Cu2NdO4 [C2/c, No. 15]
functional: r2SCAN
formation energy per atom: -1.85 eV atom⁻¹